Calculated properties

According to r²SCAN+rVV10 with HSE06 band edges, Pm-3n Nb3Au(110) on Pm-3m BaZrO3(110) (remark: this method failed a lab check: a barrier's change between two metals on one substrate) has a Schottky barrier height for electrons of 0.436 eV and a Schottky barrier height for holes of 4.24 eV.
According to r²SCAN+rVV10, the single-layer PdSe$_{2}$/Au(100) interface has an unrelaxed interfacial cleavage energy of 0.983 J m-2, an interface distance d of 2.44 angstrom, a work function Φ of the contact of 5.17 eV and a vacuum level (VL) shift due to the added sheet of -0.589 eV.
According to r²SCAN+rVV10, a P6$_{3}$/mmc Hf(10$\bar{1}$0)/Fm$\bar{3}$m HfN(100) junction has an ideal work of separation of 3.34 J m-2, a minimum atom–atom distance between film and substrate of 2.35 angstrom and a CPD of 1.61 eV.
At the r²SCAN+rVV10 with HSE06 band edges level, a Cmcm Gd$_{3}$NbO$_{7}$(100)/I$\bar{4}$2d CuAlS$_{2}$(110) heterostructure, coincidence cell 2 (remark: 4f levels left out) shows a band offset VBM(Gd$_{3}$NbO$_{7}$) − VBM(CuAlS$_{2}$) of -2.17 eV and a band offset CBM(Gd$_{3}$NbO$_{7}$) − CBM(CuAlS$_{2}$) of -1.05 eV.
At the a dielectric-dependent hybrid+SOC level, SrSnO$_{3}$/Na$_{0.5}$Ag$_{0.5}$Nb$_{0.25}$Sb$_{0.75}$O$_{3}$ on a (001) AgTaO$_{3}$ substrate shows a band offset VBM(SrSnO$_{3}$) − VBM(Na$_{0.5}$Ag$_{0.5}$Nb$_{0.25}$Sb$_{0.75}$O$_{3}$) of -0.939 eV, a theoretical energy gap of SrSnO$_{3}$ of 4.67 eV and a theoretical energy gap of Na$_{0.5}$Ag$_{0.5}$Nb$_{0.25}$Sb$_{0.75}$O$_{3}$ of 2.79 eV.
At the r²SCAN with HSE06 band edges level, NbC in contact with CdTe(001) (remark: this method failed a lab check: a barrier's change between two contacts on one III–V crystal; this method failed a lab check: a barrier's change between two nitrides or other such compounds on Si or Ge) shows a Schottky barrier height for electrons of 0.182 eV and a Schottky barrier height for holes of 1.06 eV.
At the r²SCAN+rVV10 level, an I4/mmm TiGa$_{3}$(112)/Fm$\bar{3}$m NdN(100) junction shows a minimum atom–atom distance between film and substrate of 1.93 angstrom and a dipole potential step across the interface of 1.57 eV.
According to an optimally tuned hybrid (PBE-based, with a spin-orbit correction), Sr$_{4}$Al$_{6}$O$_{12}$Te sodalite has a theoretical E$_{g}$,dir − E$_{g}$,fund (OT hybrid functional) of 0.00 eV.
According to r²SCAN+rVV10, a Pm$\bar{3}$m SrTiO$_{3}$(100)/Cmcm La$_{3}$TaO$_{7}$(100) junction, coincidence cell 2 has an ideal work of separation of 1.70 J m-2, a minimum atom–atom distance between film and substrate of 1.88 angstrom and a dipole potential step across the interface of 3.39 eV.
According to r²SCAN+rVV10, an I4/mmm WSi$_{2}$(110)/C2/c LaNbO$_{4}$(010) junction has a minimum atom–atom distance between film and substrate of 1.77 angstrom and a dipole potential step across the interface of 1.01 eV.
At the r²SCAN with HSE06 band edges level, Hf$_{3}$Si$_{2}$ in contact with Cd$_{2}$SeTe(001) (remark: this method failed a lab check: a barrier's change between two contacts on one III–V crystal; this method failed a lab check: a barrier's change between two nitrides or other such compounds on Si or Ge) shows a Schottky barrier height for electrons of -0.229 eV and a Schottky barrier height for holes of 1.33 eV.
At the r²SCAN+rVV10 level, Fm-3m CaF2(110) on Fddd Sc2Se3(001) shows an ideal work of separation of 0.802 J m-2, a minimum atom–atom distance between film and substrate of 1.97 angstrom and a dipole potential step across the interface of -1.87 eV.
At the DFT (r2SCAN) level, LaSi$_{2}$ in contact with AlP(110) shows an interfacial energy of 0.474 J m-2.
At the r²SCAN+rVV10 level, a R$\bar{3}$m NaInS$_{2}$(10$\bar{1}$4)/Pa$\bar{3}$ FeS$_{2}$(100) junction shows an ideal work of separation of 0.926 J m-2, a minimum atom–atom distance between film and substrate of 2.53 angstrom and a dipole potential step across the interface of -0.658 eV.
At the r²SCAN+rVV10 level, an I$\bar{4}$2d AgInTe$_{2}$(110)/Pm$\bar{3}$m CsHgF$_{3}$(110) junction shows an ideal work of separation of 0.968 J m-2, a minimum atom–atom distance between film and substrate of 2.07 angstrom and a dipole potential step across the interface of -0.210 eV.
At the r²SCAN with HSE06 band edges level, Be3Au on amorphous HfO2 (remark: a learned potential made the glass; doubtful) shows a Schottky barrier height for holes of 4.29 eV.
At the r²SCAN+rVV10 level, a P6$_{3}$/mmc Ti$_{2}$AlN(0001)/F$\bar{4}$3m ZnSe(111)B junction, coincidence cell 2 (remark: this method failed a lab check: work of separation) shows an ideal work of separation of 3.25 J m-2.
According to r²SCAN+rVV10, a R$\bar{3}$m Bi(0001)/Fd$\bar{3}$m MgAl$_{2}$O$_{4}$(111) junction has a minimum atom–atom distance between film and substrate of 2.21 angstrom and a dipole potential step across the interface of 2.23 eV.
At the r²SCAN+rVV10 with HSE06 band edges level, P63/mmc WSe2(0001) on Fm-3m RbCl(100) shows a band offset VBM(WSe$_{2}$) − VBM(RbCl) of 2.25 eV and a band offset CBM(WSe$_{2}$) − CBM(RbCl) of -2.62 eV.
At the DFT (r2SCAN) level, a (210)-oriented BaTaO$_{3}$ surface [#221] shows a WF of 2.13 eV.
According to r²SCAN+rVV10, a R3m NiS(11$\bar{2}$0)/P$\bar{4}$2$_{1}$m BaTe$_{3}$(100) junction (remark: this method failed a lab check: work of separation) has an ideal work of separation of 0.546 J m-2.
According to r²SCAN+rVV10, Fm-3m SrSe(100) on I4/mmm Ba2SnO4(001) has an ideal work of separation of 0.417 J m-2, a minimum atom–atom distance between film and substrate of 2.85 angstrom and a dipole potential step across the interface of 1.22 eV.
According to r²SCAN+rVV10, a Fm$\bar{3}$m Al(110)/P$\bar{1}$ Mg$_{2}$V$_{2}$O$_{7}$(001) junction, coincidence cell 3 (remark: this method failed a lab check: work of separation) has an ideal work of separation of 1.11 J m-2.
At the r²SCAN+rVV10 with HSE06 band edges level, WTeS/MoTeS bilayer shows a band offset CBM(WTeS) − CBM(MoTeS) of 0.321 eV.
At the the Wannier-Mott model (on r²SCAN's masses and permittivity) level, Zn$_{2}$InSbO$_{6}$ [#146] (remark: by the Wannier-Mott model) shows a theoretical binding energy of the exciton associated with the optical gap of 0.15 eV.
According to r²SCAN+rVV10 with HSE06 band edges, a P$\bar{4}$m2 AlInAs$_{2}$(112) [zincblende (110)]/I4mm BaSrTi$_{2}$O$_{6}$(100) [perovskite (110)] heterostructure has a band offset VBM(AlInAs$_{2}$) − VBM(BaSrTi$_{2}$O$_{6}$) of 3.11 eV and a band offset CBM(AlInAs$_{2}$) − CBM(BaSrTi$_{2}$O$_{6}$) of 1.20 eV.
According to r²SCAN+rVV10 with HSE06 band edges, a Fm$\bar{3}$m Mg$_{2}$Si(111)/Fm$\bar{3}$m Xe(111) heterostructure has a band offset VBM(Mg$_{2}$Si) − VBM(Xe) of 5.67 eV and a band offset CBM(Mg$_{2}$Si) − CBM(Xe) of -0.765 eV.
At the r²SCAN+rVV10 with HSE06 band edges level, a P4$_{2}$/nmc ZrO$_{2}$(100)/F$\bar{4}$3m InP(110) heterostructure shows a band offset VBM(ZrO$_{2}$) − VBM(InP) of -3.36 eV and a band offset CBM(ZrO$_{2}$) − CBM(InP) of 0.949 eV.
At the r²SCAN+rVV10 level, a Pm$\bar{3}$m NiAl(110)/Fm$\bar{3}$m Rb$_{2}$Te(110) junction (remark: this method failed a lab check: work of separation) shows an ideal work of separation of 0.596 J m-2.
According to r²SCAN+rVV10, the baddeleyite-type ZrO$_{2}$(111)/In(101) interface has an interface spacing of 2.23 angstrom.
At the r²SCAN+rVV10 level, Ir(111) on ZrO2-ended BaZrO3(001) (cubic perovskite structure) shows an interface spacing of 2.26 angstrom.
At the r²SCAN+rVV10 level, a R$\bar{3}$m NaRhO$_{2}$(0001)/R3m MoS$_{2}$(0001) junction shows an ideal work of separation of 0.693 J m-2, a minimum atom–atom distance between film and substrate of 2.95 angstrom and a dipole potential step across the interface of -2.94 eV.